Simulation summary

r2SCAN run on Ti2ZnN, slab cut parallel to the (10-10) plane, about 13 Å thick, with Cr for the outermost Ti (remark: doubtful) finished: WF = 3.6 eV
rMS-RPBEl run on NbPd8, slab cut parallel to the (100) plane, about 8 Å thick ({110} on the underlying cubic axes) finished: WF = 4.5 eV
r2SCAN+D3(BJ) run on YPdBC(100) surface in P4/nmm, tetragonal, 7.4 Å film (remark: doubtful) finished: WF = 3.4 eV
LDA run on Ru4Rh3(0001) surface in P63/m, hexagonal, 4.3 Å film finished: WF = 5.2 eV
LDA run on Cs2VCl4Br2(100) surface in I4/mmm, tetragonal, 11.0 Å film finished: WF = 5.7 eV
PBEsol run on LaAg2Zn2, slab cut parallel to the (100) plane, about 8 Å thick (on the ordered crystal's own axes), with Au for the outermost Ag finished: WF = 3.7 eV
HSE06 run on NbAuAl(11-20) surface in P-6m2, hexagonal, 6.6 Å film (remark: doubtful: the smearing may have much effect on the result) finished: WF = 4.8 eV
LDA run on Cu3Ge in I4/mmm, (100) surface, 14.7 Å film finished: WF = 4.9 eV [measured: Cu3Ge (ε1 (orthorhombic), Pmmn): work function 4.47 eV (film, epitaxial on c-plane sapphire, twinned, average over surface, KPFM)]
PBEsol run on CePtIn(10-10) surface in P-62m, hexagonal, 13.0 Å film finished: WF = 3.1 eV
HISS run on HfTiCu(101) surface in P4/mmm, tetragonal, 11.7 Å film finished: WF = 3.2 eV
LDA run on TaAu in P4/mmm, (110) surface, 12.2 Å film finished: WF = 4.7 eV
r2SCAN+SOC run on Mg3Au2Zn(110) surface in P4/mmm, tetragonal, 11.7 Å film finished: WF = 4.1 eV